Simulation summary

Q: What does DFT (PBEsol) give for a (0 1 0) slab of PtGeTe in Pca2_1, no. 29 (18.9 Å film)?
A: The E_surf is 0.74 J m-2.

Task: estimate the HISS result for a 2D sheet of yttrium(III) bromide (YBr3) in R-3, no. 148 (1 layer).
Answer: electron affinity χ 2.96 eV

Task: estimate the DFT (r2SCAN) result for As substituting for Si (site 2 of 4) in TiNi3Si8 in C2/m (1 in 24).
Answer: DOS within ~0.4 eV of E_F 0.358 states/eV per atom

Task: estimate the DD-r2SCANH result for neutral interstitial Cs (Cs_{i}) in Cs2BiCl5 in I4mm, no. 107 (32-atom cell) (remark: doubtful).
Answer: calculated width of the largest electronic gap close to E_F 3.253 eV